Within DFT-LDA, NaCl-type AlN with magnesium substituting for 12.5% of the cations and charge-balancing vacancies at 4.17% of the nitrogen positions (cell and ions relaxed to zero stress, single Al42Mg6N46 SQS cell) (remark: not checked against measurements) is found to have a lattice constant a of 4.055 Å.
a single Cr adatom on bare TiC(100) was studied in r2SCAN+rVV10, where its shortest interatomic distance to C at the equilibrium adsorption site (lowest in energy) equals 2.00 Å, its adsorption height at the most stable site, measured from the clean surface's topmost atom equals 2.05 Å, its Bader charge at the preferred adsorption site equals 0.54 e and its absolute Hirshfeld spin moment of the adatom at its most stable site equals 4.54 Bohr magnetons.
B on C's site next to S on C's site in 4H-SiC (P63mc) (4H polytype, charge 0, spin 1/2, on the hexagonal site of C and the quasi-cubic site of C, about C1 symmetry) was studied in DD-PBE0 on HSE06 geometries (remark: probably depends on the cell's size), where its combined contribution of all boron atoms to the net spin magnetisation equals 0.00 electrons, its combined contribution of all carbon atoms to the net spin magnetisation equals 0.27 electrons, its combined contribution of all sulfur atoms to the net spin magnetisation equals 0.03 electrons and its combined contribution of all silicon atoms to the net spin magnetisation equals 0.71 electrons.
Within r2SCAN+rVV10, the band of the C-H stretch of CH3 bonded to N (the 2nd highest in wavenumber of 3 such; one mode per cell) at the reacting site after the step SiMe3(NMe2) → SiMe3* + NMe2* on bare hexagonal La2O3(0001) (1.2 nm² per periodic cell) (remark: not checked against measurements; the product may have lower forms) is found to have an IR band intensity per simulation cell (electric field along the surface normal) of 0.7 km/mol.
the HOCl + SiH4 reaction yielding HCl + SiH3(OH) in water (un-ionized molecules at 1 M in pure water, without explicit solvation) was studied in r2SCAN-D4/SMD//B3LYP-D4 (remark: checked against only a few measurements), where its ΔG_rxn at 25 °C equals -326.4 kJ mol⁻¹.
Within rev-vdW-DF2//r2SCAN+rVV10, the etch step *GaBr + Br2(g) → *GaBr-Br + Br (on 1 As), where Br is shared with Ga (Br2 splitting its Br-Br bond; once the site has reacted with 1 Br2) on clean GaAs(110) (A_cell = 1.35 nm²) (remark: not checked against measurements; a barrierless path may exist; a higher saddle may lie on the way; a lower path may exist; the molecule first splits at other atoms; the saddle covers only a later part of the step) is found to have an activation energy barrier with the start of the path taken as zero of 0.57 eV and a TS energy relative to isolated reactants of -1.45 eV.
The band of the antisymmetric C-H stretch of CH3 bonded to N (2 modes per cell) at the reacting site after the step NMe2* → NMe* + CH3* (earlier: NMe2 is adsorbed alone) on bare (110)-oriented Mo (1.1 nm² per periodic cell) was studied in DFT (PBEsol) (remark: the product may have lower forms), where its mean bond length ⟨r⟩ of the stretching bonds equals 1.106 Å.
the surface of amorphous Al2O3, initially clean, with HBr adsorbed at an areal density of 9.9 nm⁻² (1.11 nm² slab cell) was studied in r2SCAN+rVV10 (remark: a rebuilt layer, which a real surface needn't reach; one patch of a glass that a learned potential made), where its N_broken (back bonds, per cell) equals 14.
Within r2SCAN meta-GGA, Ta at the Σ7 symmetric tilt GB with (321) boundary plane and [-111] rotation axis in fcc Rh (most stable site, solute coverage of 1 atom per 0.81 nm²) is found to have a shortest Ta–Rh interatomic distance involving the solute of 2.63 Å, a Bader charge of the tantalum solute of 1.62 e and a Voronoi cell volume of the Ta solute of 14.8 Å^3.
C on N's site next to Ga on Al's site in wurtzite AlN (P63mc) (charge 0, spin 1/2, about C1 symmetry) was studied in r2SCAN on HSE06 geometries, where its combined contribution of all aluminum atoms to the net spin magnetisation equals 0.13 electrons, its combined contribution of all carbon atoms to the net spin magnetisation equals 0.60 electrons, its combined contribution of all gallium atoms to the net spin magnetisation equals 0.00 electrons and its combined contribution of all nitrogen atoms to the net spin magnetisation equals 0.28 electrons.
Within r2SCAN meta-GGA, vacancy-mediated migration of scandium in zirconium(III) nitride (ZrN) (Fm-3m) (occupying the Zr lattice site, associated with a missing Zr atom) (remark: this method missed its lab check) is found to have an activation energy of diffusion at a fixed vacancy concentration of 4.42 eV.
The reaction Si-OH + HBr → Si-Br + H2O of one molecule with one Si-OH bond in amorphous SiO2 network averaging 1/6 OH group per Si atom (model stoichiometry Si36O75H6) (at one 1.61 Å bond picked as typical, with the attacked Si bonded to 4 O, and the leaving O to 1 H and 1 Si at an angle of 120° to the bond, at the transition state) was studied in r2SCAN+rVV10 (remark: the glass is a bond-switching model; leaves out any barrier to the bond's final parting), where its q_Bader(attacked Si) equals 3.25 e, its leaving O Bader charge equals -1.42 e, its Bader charge q of the Br from the incoming molecule equals -0.62 e and its net Bader charge on the transferring H equals 0.59 e.
An O atom (bonded to 2 In and 1 Zn; 2.57 Å from the defect) at interstitial H (charge -1; as a hydroxyl; nearest metals Zn at 2.3 Å, Ga at 2.6 Å, In at 2.7 Å, In at 2.7 Å and In at 2.8 Å) in a-InGaZnO (In:Ga:Zn = 1:2:1) was studied in r2SCAN meta-GGA (remark: not checked against measurements; a learned potential made the glass; metals trap two of the electrons, and in HSE06 such forms are almost never as stable as charge +1; includes a lasting rearrangement of the glass; without the cell's charged background, about 0.2 eV higher per unit of positive charge; with the core hole its sign may differ), where its initial-state O 1s core-level shift (CLS) from the mean O binding energy in the defect-free film equals -0.60 eV and its O 1s binding energy shift in the initial-state approximation, relative to the same atom without the defect equals 0.04 eV.
An O atom (bonded to 3 Hf at 2.01 to 2.15 Å; 2.4 Å from the defect's centre; 6.5 Å into the amorphous HfO2 from the other interface) at an O vacancy (charge +2; 5.1 Å into the amorphous HfO2 from the interface) in a stack of a-HfO2/ML-MoS2 was studied in PBEsol ΔSCF on HSE06+D3(BJ) geometries (remark: atoms' shifts narrowly missed their lab check; one small model of the interface; includes a wider rearrangement of the stack), where its O 1s core-electron binding energy shift (ΔCEBE), zeroed at the interior average of the amorphous HfO2 film without the defect equals 0.83 eV, its oxygen 1s chemical shift excluding final-state screening, referred to the average photoemission line inside the amorphous HfO2 film without the defect equals 0.77 eV and its core-hole relaxation contribution to the O 1s chemical shift vs. the defect-free a-HfO2 interior average equals 0.06 eV.
A lithium–lithium defect pair (Li_{Zn}–Li_{Zn}) in indium gallium zinc oxide (InGaZnO4) (P2/m) (Ga and Zn ordered in rows, charge -1, spin 1/2, about Cs symmetry, nucleus: Zn with 4 O at 1.96 to 2.03 Å, 4.11 Å from the atom with the most spin, mean of 2 alike) was studied in PBEsol on HSE06 geometries (remark: the isotropic part lacks core polarization), where its ⁶⁷Zn Fermi contact parameter a equals -1.77 MHz and its axial component (A∥ − A_iso)/2 of the ⁶⁷Zn hyperfine tensor equals 0.40 MHz.
the reaction Ru(EtCp)(dmpd)* → Ru(dmpd)* + (EtCp)* on Ru(10-15) precovered with 5.9 NH per nm² (1.69 nm² cell, dmpd: 2,4-dimethylpentadienyl) was studied in r2SCAN+rVV10//rev-vdW-DF2 (remark: the same calculation in rev-vdW-DF2 missed its lab check on clean surfaces' barriers; the barrier may be far too high, as the path may not begin at the reactant's lowest pose; the saddle has no imaginary mode on a rigid slab; the layer rearranges into a higher form than its reference, and a lower one may exist; the search may have missed a lower arrangement of the layer; the clean surface's value is doubtful; it binds differently on the clean surface), where its ETS(covered) − ETS(clean), both relative to the gas phase equals 2.69 eV.
an extra K atom in amorphous HfAl2O5 (Fermi level at mid-gap) was studied in HSE06 on r2SCAN geometries (remark: not checked against measurements; a learned potential made the glass), where its ground-state charge state equals 1 e.
Within DFT (PBEsol), the band of the C-C stretch of CH3 bonded to C (mixed with the rock of CH3 bonded to C; skeletal bend at C bonded to three C and N; the highest in wavenumber of 3 such; 4 modes per cell) at the reacting site after the step N-H* + Mo(NtBu)2(NMe2)2 → N-Mo(NtBu)2(NMe2)* + HNMe2 on β-Si3N4(0001) with 6.0 NH2 and 6.0 NH per nm² (1.5 nm² cell) (remark: the product may have lower forms) is found to have a mean bond length ⟨r⟩ of the stretching bonds of 1.532 Å.
thermal ALD of Co on Co(0001) from Co(iPr-amd)2, then O2, then CH3OH (doses: 10 Pa for 2 s then 100 Pa for 10 s then 100 Pa for 10 s, with 5 s purges, iPr-amd: N,N'-diisopropylacetamidinate) was studied in a mean-field microkinetic model on r2SCAN+rVV10//rev-vdW-DF2 (worse than guessing on published processes) (remark: this model missed its lab check; the precursor already loosens a ligand as it lands; the model has no sink for the precursor's carbon, so any that stays limits growth; no sign that the precursor is stable; the precursor may be bound too weakly, as this method favours another spin; saturation is unsure, as dense layers rebuild the surface), where its upper temperature limit of the ALD window (scanned from 50 to 400 °C) equals 375 °C.
the reaction Al(C2H5)3* → Al(C2H5)2* + C2H5* on Al-terminated θ-CuAl2(001) precovered with 6.2 C2H5 per nm² (1.46 nm² cell) was studied in rev-vdW-DF2 (remark: this method missed its lab check on clean surfaces' barriers; the layer has a lower arrangement that the search missed; the surface itself rearranges; the layer rearranges into a higher form than its reference, and a lower one may exist), where its ETS − E(gas-phase reactant) equals 1.63 eV.
Within HSE06 on r2SCAN geometries, a Ga atom (bonded to 4 O and 1 H; to 4 O without the defect; 1.77 Å from the defect) at interstitial H (charge -1; as H on metal; nearest metals Zn at 1.6 Å, Ga at 1.8 Å, In at 2.8 Å, In at 3.1 Å and In at 3.3 Å) in a-InGaZnO (In:Ga:Zn = 2:1:2) (remark: such values missed their lab check; a learned potential made the glass; usually not the lowest form at this charge) is found to have a ⁷¹Ga QCC (C_Q) of 14.1 MHz.
Within r2SCAN ΔSCF on r2SCAN+rVV10 geometries, a Cl atom (in Cl3Zr; bonded to Zr, and to 2 Zn of the surface) of reacted ZrCl4 (split into Cl3F2Zr (with F2 from the slab, on O and Zn) and Cl (on Zn)) on fluorinated ZnO(10-10) (wurtzite) with F at 11.9 per nm² (coverage = 0.75/nm2) (remark: not checked against measurements; the surface is metastable, as it has a lower form; other products may be lower) is found to have an EB(Cl 2p3/2) − EB(Cl 2p3/2, Cl bonded to Zr in ZrCl4 gas) of -0.14 eV, a ΔBE_initial(Cl 2p3/2) vs. Cl bonded to Zr in ZrCl4(g) of 1.08 eV and a final-state contribution to the Cl 2p3/2 core-level shift relative to Cl bonded to Zr in gas-phase ZrCl4 of -1.22 eV.
The ruthenium interstitial in cubic scandium(III) oxide (using elemental reference phases for the atomic chemical potentials) was studied in HSE06 hybrid DFT (remark: a lower state may be missing; a hybrid suits this metal reservoir poorly; not checked against measurements), where its formation energy with the Fermi level at midgap equals 2.92 eV, its most stable charge state with the Fermi level at midgap equals 2 e, its formation energy at the VBM for charge state +4 equals -4.83 eV, its formation energy at the VBM for charge state +3 equals -4.30 eV, its formation energy at the VBM for charge state +2 equals -2.79 eV and its formation energy at the VBM for charge state +1 equals 1.25 eV.
the gas-phase formation of Sn(NH2)2 and HCl from Sn(NH2)Cl and NH3 by protonolysis was studied in CCSD(T)//ωB97X-D3(BJ), where its reaction enthalpy ΔHr (298 K) equals 97.3 kJ mol⁻¹.
Within LAK on r2SCAN geometries, an In atom (neighbours O at 2.07, 2.08, 2.09 and 2.13 Å; nearest metal Zn at 3.22 Å; 2.43 Å from the defect) at an O vacancy (charge +2; the missing O was bonded to 3 In; nearest metals In at 2.4 Å, In at 2.5 Å, Zn at 2.8 Å, In at 3.2 Å and In at 3.4 Å) in amorphous oxide of In and Zn in the atomic ratio 2:1 (remark: such values missed their lab check, which had only other elements; a learned potential made the glass; the sign means little, as η is near 1) is found to have a ¹¹⁵In nuclear quadrupole coupling constant (C_Q) of 133 MHz and a quadrupole asymmetry parameter η of 0.90.
An O atom (neighbours Zn at 2.04 Å (which has 5 O), In at 2.10 Å (5 O), In at 2.18 Å (5 O), In at 2.28 Å (5 O); 2.36 Å from the defect) at an O vacancy (charge +2; the missing O was bonded to 4 In; nearest metals In at 2.3 Å, In at 2.4 Å, In at 2.5 Å, In at 2.6 Å and Ga at 3.5 Å) in a-InGaZnO (In:Ga:Zn = 3:1:2) was studied in r2SCAN ΔSCF (remark: not checked against measurements; a learned potential made the glass; without the cell's charged background, about 0.2 eV higher per unit of positive charge), where its ΔBE(O 1s) relative to the O mean in the defect-free film equals 0.49 eV.
the reaction Hf(cyclo[CCHCHCHCH])Cp(NH)Cl* → Hf(cyclo[CCHCHCHCH])Cp(NH)* + Cl* on Hf/N-terminated HfN(100) was studied in harmonic transition-state theory on RPBE//rev-vdW-DF2, where its log10 of the forward rate constant in s⁻¹ at 200 °C equals 2.2, its log10 of the forward rate constant in s⁻¹ at 300 °C equals 3.9, its log10 of the forward rate constant in s⁻¹ at 400 °C equals 5.1 and its log10 kb (s⁻¹ per site, unit coverages) at 300 °C equals 0.3.
Within r2SCAN meta-GGA, InGaZnO4 (R3m) with Sc on 11.1% of the Ga sites (1.4×10²¹ cm⁻³) (crystal with Ga and Zn in separate layers, periodic array of neutral dopants, at the undoped r2SCAN lattice, no spin-orbit coupling) (remark: not checked against measurements) is found to have a calculated bandgap of the undoped material of 1.749 eV and a calculated gap between occupied and unoccupied bands of the doped supercell at the sampled k-points of 1.877 eV.
A Zn atom (with a share of the trapped electrons; neighbours O at 1.95, 2.01 and 2.09 Å; nearest metal Ga at 2.54 Å; 1.67 Å from the defect) at an O vacancy with one H 2.1 Å away (charge -1; as H on metal; the missing O was bonded to 1 Ga and 2 Zn; the metals nearest to the vacant site are Ga at 1.4 Å, Zn at 1.7 Å, Zn at 1.7 Å, Zn at 2.9 Å and Ga at 3.2 Å) in amorphous oxide of Ga and Zn in the atomic ratio 1:5 was studied in LAK on r2SCAN geometries (remark: such values missed their lab check; a learned potential made the glass; metals trap two of the electrons, and in HSE06 such forms are almost never as stable as charge +1), where its ⁶⁷Zn C_Q equals -16.3 MHz and its quadrupole asymmetry parameter η equals 0.81.
Within r2SCAN meta-GGA, crystalline InGaZnO4 (R3m) containing 7.7×10²⁰ cm⁻³ of substitutional Pb on 6.25% of the Ga positions (Ga/Zn layer-ordered crystal, periodic neutral dopants, pristine r2SCAN cell, no SOC) (remark: not checked against measurements; its carriers are neither clearly free nor bound) is found to have a magnetic moment per dopant atom of 0.93 Bohr magnetons, a Pb magnetic moment of 0.24 Bohr magnetons and a contribution of Pb's neighbours to the magnetic moment of 0.49 Bohr magnetons.
Within RPBE on r2SCAN geometries, solute Cu atoms in platinum dialuminide (PtAl2) (Fm-3m) (chemical potentials bounded by the elemental phases or spontaneous vacancy formation, competing compounds not considered) (remark: the same calculation in r2SCAN missed its lab check) is found to have an activation energy for Al-vacancy-mediated diffusion at equilibrium under Pt-rich conditions, referenced to the most stable site of 1.63 eV and an equilibrium activation energy Q for diffusion via Al vacancies in the Al-rich limit, measured from its lowest-energy site of 4.75 eV.
the Mo-doped Σ27(115)[1-10] STGB in fcc Cu (A = 1.00 nm² per solute) was studied in RPBE (remark: only its sign in r2SCAN was checked against measurements), where its Δ(2γ_int) per solute atom in the Rice-Wang model, solute at its most stable site on either fracture surface (negative = embrittling) equals 0.12 eV.